Relaxed structures from a DFT study of the reaction O-Mg(C5H5)* + H2O → O-Mg(OH)* + CpH (co-reactant's ligand exchange; following O-H* + MgCp2 → O-Mg(C5H5)* + CpH; the grafted Mg is bonded to two O and one OH of the surface) on hydroxylated monoclinic HfO2(-111), with 2.3 terminal OH and 2.3 bridging OH per nm²

They can include metastable forms, forms that only their symmetry keeps from distorting, and reference structures, such as a clean host or a free molecule. Many lattices were held, and may come from another functional. Learned potentials proposed many of the starting structures, and made any amorphous part.

A slab (5 C, 18 H, 36 Hf, 1 Mg and 79 O atoms), relaxed in r2SCAN+rVV10 with the first 45 atoms held:
139
Lattice="11.8704 0 0 -4.9449 11.0328 0 0 0 27.5" pbc="T T F"
H 5.751 0.775 6.004
H 0.148 4.439 6
H 6.411 8.122 6.001
O 6.536 0.742 6.556
O 0.933 4.409 6.553
O 7.196 8.091 6.554
H 7.313 2.317 6.789
H 1.708 5.995 6.787
H -3.897 9.674 6.787
O 7.827 3.063 7.194
O 2.221 6.74 7.193
O -3.384 10.418 7.194
O 10.59 0.437 7.717
O 4.985 4.115 7.717
O -0.62 7.793 7.717
O 4.18 0.523 7.891
O -1.425 4.201 7.891
O 4.84 7.878 7.891
O 1.743 1.992 8.309
Hf 9.5 2.307 8.263
O 8.008 5.67 8.308
Hf 3.895 5.984 8.263
O 2.403 9.348 8.307
Hf -1.71 9.662 8.263
Hf 6.26 0.164 8.485
O 8.253 0.694 8.528
Hf 3.756 2.563 8.468
Hf 0.655 3.841 8.484
O 2.648 4.372 8.528
Hf -1.849 6.241 8.467
Hf 6.92 7.519 8.484
O -2.957 8.05 8.527
Hf 4.416 9.918 8.467
Hf 0.508 0.409 8.787
Hf 6.774 4.087 8.787
Hf 1.168 7.764 8.787
O 5.817 2.116 9.188
O 0.213 5.793 9.187
O 6.478 9.47 9.187
O -0.556 2.245 9.378
O 5.71 5.923 9.378
O 0.104 9.6 9.378
O 8.502 3.201 9.728
O 2.897 6.879 9.728
O -2.708 10.556 9.728
O 3.71 2.767 10.435
O -1.909 6.446 10.431
O 4.357 10.134 10.437
O 6.626 0.164 10.794
O 1.007 3.824 10.78
O 7.265 7.516 10.785
O 0.208 0.299 10.942
O 6.474 3.972 10.942
O 0.861 7.65 10.934
Hf 5.501 1.974 11.292
Hf -0.117 5.658 11.29
Hf 6.136 9.351 11.314
Hf -0.267 2.275 11.54
Hf 5.993 5.965 11.547
Hf 0.393 9.643 11.52
O 4.226 0.414 11.589
O -1.386 4.095 11.602
O 4.877 7.763 11.604
O 9.621 1.693 11.697
Hf 8.51 3.509 11.745
O 4.019 5.351 11.677
Hf 2.908 7.166 11.745
O -1.586 9.038 11.67
Hf -2.693 10.846 11.764
Hf 8.393 0.1 12.026
Hf 2.756 3.782 11.977
Hf -2.861 7.48 11.977
O 1.786 1.79 12.348
O 8.012 5.497 12.341
O 2.412 9.151 12.333
O 7.241 1.949 12.548
O 1.628 5.617 12.499
O -3.978 9.308 12.523
O 4.557 2.987 12.849
O -1.073 6.683 12.834
O 5.193 10.332 12.864
O -0.237 2.567 13.552
O 5.965 6.225 13.592
O 0.362 9.913 13.555
O 8.777 3.602 13.889
O 3.193 7.183 13.9
O -2.381 10.881 13.939
O 2.437 3.65 14.076
O -3.198 7.344 14.079
O 3.092 11.007 14.149
Hf 1.491 1.68 14.507
Hf 7.716 5.392 14.508
Hf 2.062 9.006 14.464
Hf 7.621 1.972 14.744
O -0.011 5.084 14.713
O 5.615 1.418 14.833
Hf 4.49 3.207 14.809
Hf 1.978 5.594 14.767
Hf -1.131 6.889 14.797
O 6.214 8.755 14.819
Hf -3.625 9.294 14.8
Hf 5.17 10.581 14.943
O 0.254 0.105 14.982
Hf -1.261 3.498 14.988
O 6.51 3.782 15.034
O 0.884 7.412 14.987
Hf 4.967 7.145 15.066
Hf -0.523 10.783 15.095
O 9.654 1.672 15.263
O 4.043 5.238 15.427
O -1.559 8.909 15.417
O 3.271 1.671 15.599
O -2.348 5.36 15.571
O 3.783 8.966 15.628
O 0.386 2.711 16.082
O 6.661 6.398 16.12
O 1.139 10.007 16.057
H 0.907 3.466 16.477
H 7.181 7.162 16.497
O 1.683 4.961 16.705
O 7.978 8.682 16.737
O 7.473 1.389 16.805
H 6.55 1.544 17.037
Mg 2.885 10.427 16.971
O 4.845 10.768 17.036
H 2.511 4.858 17.185
H -3.065 8.604 17.222
H 10.05 0.629 17.289
H 1.726 6.913 17.928
H 4.305 6.336 18.041
C 2.508 7.54 18.338
H 5.346 8.811 18.349
C 3.828 7.249 18.384
C 2.301 8.863 18.924
C 4.572 8.385 19.006
H 1.327 9.325 19.059
C 3.498 9.375 19.314
H 3.671 10.32 19.816
H 5.099 8.078 19.921

A slab (5 C, 18 H, 36 Hf, 1 Mg and 79 O atoms), relaxed in r2SCAN+rVV10 with the first 45 atoms held:
139
Lattice="11.8704 0 0 -4.9449 11.0328 0 0 0 27.5" pbc="T T F"
H 5.751 0.775 6.004
H 0.148 4.439 6
H 6.411 8.122 6.001
O 6.536 0.742 6.556
O 0.933 4.409 6.553
O 7.196 8.091 6.554
H 7.313 2.317 6.789
H 1.708 5.995 6.787
H -3.897 9.674 6.787
O 7.827 3.063 7.194
O 2.221 6.74 7.193
O -3.384 10.418 7.194
O 10.59 0.437 7.717
O 4.985 4.115 7.717
O -0.62 7.793 7.717
O 4.18 0.523 7.891
O -1.425 4.201 7.891
O 4.84 7.878 7.891
O 1.743 1.992 8.309
Hf 9.5 2.307 8.263
O 8.008 5.67 8.308
Hf 3.895 5.984 8.263
O 2.403 9.348 8.307
Hf -1.71 9.662 8.263
Hf 6.26 0.164 8.485
O 8.253 0.694 8.528
Hf 3.756 2.563 8.468
Hf 0.655 3.841 8.484
O 2.648 4.372 8.528
Hf -1.849 6.241 8.467
Hf 6.92 7.519 8.484
O -2.957 8.05 8.527
Hf 4.416 9.918 8.467
Hf 0.508 0.409 8.787
Hf 6.774 4.087 8.787
Hf 1.168 7.764 8.787
O 5.817 2.116 9.188
O 0.213 5.793 9.187
O 6.478 9.47 9.187
O -0.556 2.245 9.378
O 5.71 5.923 9.378
O 0.104 9.6 9.378
O 8.502 3.201 9.728
O 2.897 6.879 9.728
O -2.708 10.556 9.728
O 3.711 2.783 10.436
O -1.908 6.446 10.434
O 4.359 10.123 10.433
O 6.62 0.163 10.783
O 1.009 3.834 10.785
O 7.269 7.505 10.789
O 0.208 0.299 10.944
O 6.474 3.975 10.94
O 0.857 7.647 10.934
Hf 5.497 1.979 11.293
Hf -0.114 5.658 11.294
Hf 6.139 9.344 11.307
Hf -0.266 2.281 11.54
Hf 5.995 5.959 11.549
Hf 0.391 9.64 11.52
O 4.222 0.417 11.574
O -1.388 4.093 11.597
O 4.883 7.761 11.614
O 9.627 1.687 11.693
O 4.022 5.361 11.688
O -1.588 9.033 11.675
Hf 8.51 3.497 11.751
Hf 2.905 7.176 11.752
Hf -2.691 10.851 11.754
Hf 8.375 0.108 11.998
Hf 2.758 3.797 11.985
Hf -2.855 7.469 11.981
O 1.785 1.802 12.337
O 2.409 9.154 12.324
O 8.019 5.476 12.359
O 7.235 1.952 12.533
O 1.634 5.633 12.509
O -3.974 9.3 12.513
O -1.081 6.666 12.846
O 4.556 2.993 12.857
O 5.188 10.323 12.854
O 0.36 9.928 13.541
O -0.242 2.6 13.553
O 5.973 6.206 13.601
O 8.791 3.549 13.915
O 3.209 7.231 13.934
O -2.366 10.884 13.91
O 2.437 3.667 14.082
O -3.211 7.336 14.09
O 3.083 11.021 14.085
Hf 1.497 1.689 14.478
Hf 7.73 5.361 14.514
Hf 2.062 9.049 14.481
Hf -3.619 9.315 14.739
O 0.248 0.118 14.806
O 5.611 1.42 14.83
Hf 7.609 1.928 14.79
Hf 4.491 3.212 14.821
O -0.012 5.071 14.758
Hf 1.98 5.608 14.803
Hf -1.13 6.887 14.809
O 6.21 8.753 14.803
O 0.877 7.422 14.943
Hf 5.133 10.591 14.88
Hf -1.256 3.481 15.014
Hf 4.984 7.149 15.048
O 6.523 3.764 15.064
Hf -0.539 10.792 15.086
O 9.677 1.596 15.327
O 4.055 5.254 15.421
O -1.606 8.904 15.406
O 3.265 1.669 15.584
O -2.352 5.344 15.574
O 3.787 9.1 15.688
O 1.071 9.989 16.013
O 0.395 2.669 16.099
O 6.676 6.392 16.124
H 0.913 3.414 16.507
H 7.172 7.121 16.546
O 1.691 4.998 16.725
O 7.555 1.226 16.78
O -3.992 9.048 16.772
H 6.582 10.01 17.128
O 5.773 10.61 17.065
H 11.039 0.477 17.224
H 6.742 1.48 17.234
H 2.479 4.967 17.275
H -3.215 9.036 17.341
Mg 2.578 10.22 17.295
H 1.969 7.371 18.367
C 2.23 8.349 18.755
H 4.467 8.333 18.759
C 3.539 8.856 18.955
H 0.233 9.266 19.114
C 1.312 9.349 19.152
C 3.429 10.173 19.465
C 2.046 10.477 19.587
H 4.251 10.823 19.732
H 6.578 0.364 19.982

A slab (5 C, 18 H, 36 Hf, 1 Mg and 79 O atoms), relaxed in r2SCAN+rVV10 with the first 45 atoms held:
139
Lattice="11.8704 0 0 -4.9449 11.0328 0 0 0 27.5" pbc="T T F"
H 5.751 0.775 6.004
H 0.148 4.439 6
H 6.411 8.122 6.001
O 6.536 0.742 6.556
O 0.933 4.409 6.553
O 7.196 8.091 6.554
H 7.313 2.317 6.789
H 1.708 5.995 6.787
H -3.897 9.674 6.787
O 7.827 3.063 7.194
O 2.221 6.74 7.193
O -3.384 10.418 7.194
O 10.59 0.437 7.717
O 4.985 4.115 7.717
O -0.62 7.793 7.717
O 4.18 0.523 7.891
O -1.425 4.201 7.891
O 4.84 7.878 7.891
O 1.743 1.992 8.309
Hf 9.5 2.307 8.263
O 8.008 5.67 8.308
Hf 3.895 5.984 8.263
O 2.403 9.348 8.307
Hf -1.71 9.662 8.263
Hf 6.26 0.164 8.485
O 8.253 0.694 8.528
Hf 3.756 2.563 8.468
Hf 0.655 3.841 8.484
O 2.648 4.372 8.528
Hf -1.849 6.241 8.467
Hf 6.92 7.519 8.484
O -2.957 8.05 8.527
Hf 4.416 9.918 8.467
Hf 0.508 0.409 8.787
Hf 6.774 4.087 8.787
Hf 1.168 7.764 8.787
O 5.817 2.116 9.188
O 0.213 5.793 9.187
O 6.478 9.47 9.187
O -0.556 2.245 9.378
O 5.71 5.923 9.378
O 0.104 9.6 9.378
O 8.502 3.201 9.728
O 2.897 6.879 9.728
O -2.708 10.556 9.728
O 3.711 2.784 10.437
O -1.908 6.446 10.434
O 4.36 10.124 10.433
O 6.62 0.164 10.783
O 1.009 3.834 10.786
O 7.269 7.505 10.789
O 0.208 0.299 10.944
O 6.474 3.976 10.94
O 0.857 7.647 10.934
Hf 5.497 1.98 11.293
Hf -0.114 5.658 11.294
Hf 6.139 9.344 11.307
Hf -0.267 2.281 11.541
Hf 5.995 5.96 11.55
Hf 0.391 9.64 11.52
O 4.222 0.417 11.574
O -1.388 4.094 11.598
O 4.883 7.761 11.615
O 9.626 1.688 11.694
O 4.022 5.362 11.689
O -1.589 9.033 11.676
Hf 8.51 3.498 11.751
Hf 2.904 7.176 11.753
Hf -2.691 10.852 11.754
Hf 8.375 0.108 11.998
Hf 2.758 3.798 11.986
Hf -2.856 7.469 11.981
O 1.785 1.802 12.338
O 2.409 9.155 12.323
O 8.018 5.477 12.36
O 7.234 1.954 12.533
O 1.633 5.633 12.51
O -3.975 9.301 12.513
O -1.082 6.666 12.846
O 4.555 2.993 12.858
O 5.188 10.323 12.854
O 0.36 9.93 13.541
O -0.242 2.6 13.553
O 5.972 6.207 13.603
O 8.79 3.55 13.916
O 3.209 7.232 13.934
O -2.367 10.885 13.91
O 2.436 3.668 14.084
O -3.212 7.337 14.091
O 3.083 11.022 14.085
Hf 1.497 1.689 14.478
Hf 7.729 5.362 14.515
Hf 2.061 9.05 14.481
Hf -3.62 9.316 14.739
O 0.247 0.119 14.807
O 5.61 1.421 14.83
Hf 7.609 1.929 14.79
Hf 4.49 3.212 14.822
O -0.012 5.072 14.759
Hf 1.98 5.609 14.804
Hf -1.131 6.887 14.809
O 6.209 8.754 14.805
O 0.876 7.424 14.94
Hf 5.132 10.592 14.88
Hf -1.257 3.482 15.014
Hf 4.983 7.15 15.049
O 6.522 3.765 15.066
Hf -0.539 10.793 15.086
O 9.676 1.597 15.328
O 4.055 5.254 15.421
O -1.606 8.905 15.405
O 3.264 1.669 15.586
O -2.353 5.346 15.575
O 3.786 9.102 15.689
O 1.071 9.989 16.013
O 0.395 2.671 16.1
O 6.676 6.395 16.127
H 0.912 3.414 16.509
H 7.172 7.126 16.545
O 1.689 5.008 16.727
O 7.554 1.226 16.78
O -3.99 9.051 16.772
H 6.58 10.012 17.128
O 5.772 10.612 17.064
H 11.038 0.479 17.223
H 6.74 1.478 17.233
H 2.473 4.985 17.284
H -3.212 9.04 17.34
Mg 2.576 10.222 17.296
H 1.845 7.414 18.393
H 4.394 8.25 18.745
C 2.161 8.379 18.773
C 3.496 8.821 18.949
H 0.218 9.399 19.163
C 1.3 9.426 19.18
C 3.46 10.144 19.453
C 2.098 10.518 19.597
H 4.318 10.754 19.701
H 6.685 0.429 19.989

A slab (5 C, 18 H, 36 Hf, 1 Mg and 79 O atoms), relaxed in r2SCAN+rVV10 with the first 45 atoms held:
139
Lattice="11.8704 0 0 -4.9449 11.0328 0 0 0 27.5" pbc="T T F"
H 5.751 0.775 6.004
H 0.148 4.439 6
H 6.411 8.122 6.001
O 6.536 0.742 6.556
O 0.933 4.409 6.553
O 7.196 8.091 6.554
H 7.313 2.317 6.789
H 1.708 5.995 6.787
H -3.897 9.674 6.787
O 7.827 3.063 7.194
O 2.221 6.74 7.193
O -3.384 10.418 7.194
O 10.59 0.437 7.717
O 4.985 4.115 7.717
O -0.62 7.793 7.717
O 4.18 0.523 7.891
O -1.425 4.201 7.891
O 4.84 7.878 7.891
O 1.743 1.992 8.309
Hf 9.5 2.307 8.263
O 8.008 5.67 8.308
Hf 3.895 5.984 8.263
O 2.403 9.348 8.307
Hf -1.71 9.662 8.263
Hf 6.26 0.164 8.485
O 8.253 0.694 8.528
Hf 3.756 2.563 8.468
Hf 0.655 3.841 8.484
O 2.648 4.372 8.528
Hf -1.849 6.241 8.467
Hf 6.92 7.519 8.484
O -2.957 8.05 8.527
Hf 4.416 9.918 8.467
Hf 0.508 0.409 8.787
Hf 6.774 4.087 8.787
Hf 1.168 7.764 8.787
O 5.817 2.116 9.188
O 0.213 5.793 9.187
O 6.478 9.47 9.187
O -0.556 2.245 9.378
O 5.71 5.923 9.378
O 0.104 9.6 9.378
O 8.502 3.201 9.728
O 2.897 6.879 9.728
O -2.708 10.556 9.728
O 3.707 2.776 10.436
O -1.909 6.442 10.434
O 4.356 10.113 10.428
O 6.617 0.163 10.78
O 1.009 3.83 10.79
O 7.267 7.505 10.79
O 0.207 0.296 10.938
O 6.472 3.981 10.946
O 0.857 7.645 10.933
Hf 5.494 1.981 11.29
Hf -0.114 5.659 11.294
Hf 6.152 9.334 11.29
Hf -0.268 2.276 11.539
Hf 0.386 9.637 11.516
O 4.223 0.412 11.583
O -1.384 4.093 11.609
Hf 5.99 5.966 11.591
O 4.883 7.763 11.615
O 9.618 1.692 11.68
Hf 8.506 3.511 11.748
O 4.021 5.353 11.697
O -1.588 9.033 11.673
Hf 2.915 7.169 11.753
Hf -2.694 10.844 11.761
Hf 8.371 0.117 11.974
Hf 2.756 3.784 11.986
Hf -2.86 7.473 11.985
O 1.783 1.787 12.342
O 2.408 9.147 12.318
O 8.014 5.49 12.359
O 7.23 1.962 12.528
O 1.642 5.632 12.511
O -3.981 9.302 12.519
O -1.076 6.676 12.836
O 5.208 10.346 12.818
O 4.552 2.976 12.855
O 0.361 9.921 13.548
O -0.253 2.546 13.555
O 5.96 6.228 13.643
O 8.786 3.559 13.899
O -2.379 10.871 13.933
O 8.029 0.003 14.048
O 3.223 7.232 13.963
O 2.417 3.636 14.074
O -3.195 7.344 14.089
Hf 1.498 1.676 14.495
Hf 7.705 5.377 14.517
Hf 2.055 9.027 14.453
O -0.008 5.062 14.709
Hf 7.619 1.94 14.757
Hf 4.491 3.199 14.816
Hf 1.994 5.591 14.778
Hf -1.127 6.876 14.8
O 6.201 8.762 14.83
Hf -3.623 9.291 14.797
Hf 5.162 10.609 14.801
O 0.252 0.105 14.934
O 5.626 1.402 14.863
O 0.882 7.409 14.945
Hf -1.258 3.49 14.993
O 6.523 3.756 15.057
Hf -0.532 10.774 15.099
Hf 4.961 7.177 15.188
O 9.661 1.613 15.309
O 4.049 5.195 15.366
O -1.565 8.9 15.419
O 3.269 1.655 15.595
O -2.341 5.342 15.566
O 3.807 9.162 15.601
O 1.118 9.982 16.044
O 0.378 2.681 16.097
O 6.727 6.389 16.122
H 0.899 3.438 16.488
H 7.222 7.137 16.535
O 1.663 4.963 16.696
O 7.548 1.221 16.796
O -3.906 8.817 16.77
H 6.624 1.344 17.048
Mg 2.847 10.251 17.054
O 5.252 10.782 17.113
H 10.688 0.56 17.312
H 2.424 4.941 17.284
H -3.076 8.751 17.253
H 4.413 6.122 17.462
H 5.631 10.026 17.609
H 1.949 7.188 17.658
C 4.177 7.124 17.812
C 2.871 7.628 18.016
C 5.084 7.956 18.539
H 6.154 7.805 18.615
C 2.969 8.788 18.821
C 4.35 8.959 19.165
H 2.129 9.265 19.324
H 4.743 9.723 19.826

A slab (5 C, 18 H, 36 Hf, 1 Mg and 79 O atoms), relaxed in r2SCAN+rVV10 with the first 45 atoms held:
139
Lattice="11.8704 0 0 -4.9449 11.0328 0 0 0 27.5" pbc="T T F"
H 5.751 0.775 6.004
H 0.148 4.439 6
H 6.411 8.122 6.001
O 6.536 0.742 6.556
O 0.933 4.409 6.553
O 7.196 8.091 6.554
H 7.313 2.317 6.789
H 1.708 5.995 6.787
H -3.897 9.674 6.787
O 7.827 3.063 7.194
O 2.221 6.74 7.193
O -3.384 10.418 7.194
O 10.59 0.437 7.717
O 4.985 4.115 7.717
O -0.62 7.793 7.717
O 4.18 0.523 7.891
O -1.425 4.201 7.891
O 4.84 7.878 7.891
O 1.743 1.992 8.309
Hf 9.5 2.307 8.263
O 8.008 5.67 8.308
Hf 3.895 5.984 8.263
O 2.403 9.348 8.307
Hf -1.71 9.662 8.263
Hf 6.26 0.164 8.485
O 8.253 0.694 8.528
Hf 3.756 2.563 8.468
Hf 0.655 3.841 8.484
O 2.648 4.372 8.528
Hf -1.849 6.241 8.467
Hf 6.92 7.519 8.484
O -2.957 8.05 8.527
Hf 4.416 9.918 8.467
Hf 0.508 0.409 8.787
Hf 6.774 4.087 8.787
Hf 1.168 7.764 8.787
O 5.817 2.116 9.188
O 0.213 5.793 9.187
O 6.478 9.47 9.187
O -0.556 2.245 9.378
O 5.71 5.923 9.378
O 0.104 9.6 9.378
O 8.502 3.201 9.728
O 2.897 6.879 9.728
O -2.708 10.556 9.728
O 3.711 2.781 10.435
O -1.906 6.448 10.434
O 4.356 10.113 10.427
O 6.619 0.163 10.78
O 1.011 3.838 10.789
O 7.267 7.503 10.793
O 0.205 0.296 10.939
O 6.473 3.982 10.948
O 0.857 7.644 10.933
Hf 5.498 1.981 11.289
Hf -0.113 5.661 11.294
Hf 6.148 9.336 11.294
Hf -0.269 2.28 11.534
Hf 0.388 9.637 11.515
O 4.225 0.412 11.572
O -1.39 4.096 11.587
Hf 5.99 5.968 11.598
O 4.881 7.761 11.612
O 9.622 1.691 11.689
Hf 8.506 3.509 11.748
O 4.023 5.357 11.702
O -1.585 9.03 11.674
Hf 2.915 7.171 11.754
Hf -2.691 10.846 11.754
Hf 8.374 0.113 11.978
Hf 2.759 3.79 11.981
Hf -2.858 7.47 11.983
O 1.786 1.793 12.324
O 2.404 9.146 12.318
O 8.015 5.488 12.363
O 7.23 1.962 12.533
O 1.641 5.639 12.522
O -3.975 9.299 12.51
O -1.08 6.665 12.843
O 5.19 10.319 12.826
O 4.555 2.974 12.856
O -0.241 2.605 13.538
O 0.362 9.923 13.548
O 5.965 6.238 13.656
O 8.79 3.559 13.901
O -2.349 10.874 13.911
O 8.024 0.003 14.048
O 3.231 7.248 13.976
O 2.424 3.645 14.063
O -3.201 7.349 14.094
Hf 1.506 1.69 14.463
Hf 7.707 5.373 14.512
Hf 2.055 9.033 14.456
O 0.253 0.121 14.735
O -0.005 5.068 14.748
Hf 7.619 1.931 14.763
Hf 4.493 3.203 14.816
Hf 1.997 5.591 14.786
Hf -1.127 6.88 14.806
Hf -3.614 9.313 14.752
Hf 5.16 10.621 14.82
O 5.628 1.403 14.879
O 0.883 7.409 14.944
O 6.212 8.763 14.86
Hf -1.258 3.493 14.995
O 6.528 3.752 15.057
Hf -0.536 10.778 15.096
Hf 4.953 7.195 15.208
O 9.664 1.612 15.305
O 4.055 5.198 15.366
O -1.591 8.898 15.421
O 3.265 1.657 15.584
O -2.347 5.346 15.568
O 3.801 9.19 15.628
O 1.093 9.969 16.041
O 0.37 2.631 16.085
O 6.722 6.37 16.14
H 0.904 3.381 16.484
H 7.213 7.05 16.629
O 1.691 4.859 16.679
O 7.576 1.163 16.793
O -3.943 9.204 16.796
H 11.11 0.681 17.031
O 5.8 10.813 17.02
H 6.659 1.296 17.066
Mg 2.789 10.181 17.082
H 6.583 10.198 17.133
H 2.473 4.819 17.239
H -3.147 9.194 17.337
H 4.496 6.149 17.523
H 1.913 6.872 17.792
C 4.138 7.139 17.797
C 2.778 7.467 18.049
C 4.943 8.163 18.37
H 6.025 8.202 18.364
C 2.749 8.674 18.773
C 4.102 9.111 18.956
H 1.868 9.095 19.252
H 4.422 9.984 19.514

A slab (5 C, 18 H, 36 Hf, 1 Mg and 79 O atoms), relaxed in r2SCAN+rVV10 with the first 45 atoms held:
139
Lattice="11.8704 0 0 -4.9449 11.0328 0 0 0 27.5" pbc="T T F"
H 5.751 0.775 6.004
H 0.148 4.439 6
H 6.411 8.122 6.001
O 6.536 0.742 6.556
O 0.933 4.409 6.553
O 7.196 8.091 6.554
H 7.313 2.317 6.789
H 1.708 5.995 6.787
H -3.897 9.674 6.787
O 7.827 3.063 7.194
O 2.221 6.74 7.193
O -3.384 10.418 7.194
O 10.59 0.437 7.717
O 4.985 4.115 7.717
O -0.62 7.793 7.717
O 4.18 0.523 7.891
O -1.425 4.201 7.891
O 4.84 7.878 7.891
O 1.743 1.992 8.309
Hf 9.5 2.307 8.263
O 8.008 5.67 8.308
Hf 3.895 5.984 8.263
O 2.403 9.348 8.307
Hf -1.71 9.662 8.263
Hf 6.26 0.164 8.485
O 8.253 0.694 8.528
Hf 3.756 2.563 8.468
Hf 0.655 3.841 8.484
O 2.648 4.372 8.528
Hf -1.849 6.241 8.467
Hf 6.92 7.519 8.484
O -2.957 8.05 8.527
Hf 4.416 9.918 8.467
Hf 0.508 0.409 8.787
Hf 6.774 4.087 8.787
Hf 1.168 7.764 8.787
O 5.817 2.116 9.188
O 0.213 5.793 9.187
O 6.478 9.47 9.187
O -0.556 2.245 9.378
O 5.71 5.923 9.378
O 0.104 9.6 9.378
O 8.502 3.201 9.728
O 2.897 6.879 9.728
O -2.708 10.556 9.728
O 3.711 2.784 10.437
O -1.908 6.445 10.434
O 4.359 10.122 10.432
O 6.62 0.164 10.782
O 1.009 3.834 10.786
O 7.269 7.504 10.789
O 0.208 0.299 10.944
O 6.474 3.975 10.941
O 0.856 7.647 10.933
Hf 5.497 1.979 11.294
Hf -0.114 5.658 11.294
Hf 6.139 9.344 11.307
Hf -0.266 2.281 11.54
Hf 5.996 5.959 11.55
Hf 0.39 9.64 11.518
O 4.222 0.417 11.573
O -1.388 4.093 11.597
O 4.883 7.761 11.616
O 9.627 1.687 11.692
O 4.022 5.361 11.689
O -1.589 9.033 11.674
Hf 8.51 3.496 11.752
Hf 2.905 7.175 11.752
Hf -2.691 10.851 11.754
Hf 8.375 0.108 11.996
Hf 2.759 3.797 11.986
Hf -2.856 7.468 11.981
O 1.786 1.802 12.337
O 2.408 9.154 12.321
O 8.019 5.476 12.36
O 7.234 1.952 12.534
O 1.635 5.634 12.51
O -3.975 9.3 12.513
O -1.082 6.667 12.845
O 4.556 2.991 12.86
O 5.187 10.323 12.853
O 0.359 9.929 13.54
O -0.242 2.598 13.552
O 5.973 6.205 13.603
O 8.79 3.548 13.916
O 3.211 7.234 13.937
O -2.367 10.883 13.909
O 2.437 3.667 14.084
O -3.212 7.336 14.091
O 3.084 11.021 14.082
Hf 1.497 1.689 14.476
Hf 7.73 5.359 14.515
Hf 2.059 9.05 14.479
Hf -3.621 9.315 14.739
O 0.247 0.118 14.801
O 5.611 1.419 14.838
Hf 7.609 1.924 14.794
Hf 4.491 3.211 14.824
O -0.012 5.071 14.753
Hf 1.98 5.609 14.805
Hf -1.13 6.887 14.808
O 6.206 8.754 14.805
O 0.876 7.423 14.94
Hf 5.132 10.593 14.879
Hf -1.256 3.481 15.012
O 6.524 3.763 15.066
Hf 4.984 7.146 15.05
Hf -0.54 10.79 15.086
O 9.678 1.597 15.326
O 4.054 5.253 15.424
O -1.608 8.904 15.408
O 3.264 1.668 15.584
O -2.351 5.345 15.574
O 3.781 9.108 15.698
O 1.071 9.987 16.008
O 0.394 2.668 16.098
O 6.678 6.392 16.125
H 0.911 3.412 16.508
H 7.172 7.121 16.548
O 1.68 5.004 16.724
O 7.562 1.197 16.778
O -3.993 9.056 16.773
H 6.589 10.023 17.123
O 5.779 10.624 17.06
H 11.047 0.493 17.211
H 6.73 1.421 17.214
H 2.455 4.985 17.294
H -3.216 9.042 17.341
Mg 2.595 10.176 17.288
H 3.27 7.357 18.443
H 0.681 8.04 18.53
C 2.875 8.311 18.775
C 1.509 8.662 18.843
C 3.64 9.409 19.249
H 4.716 9.447 19.337
C 1.42 9.978 19.354
H 0.506 10.527 19.543
C 2.738 10.439 19.612
H 7.952 0.368 20.029
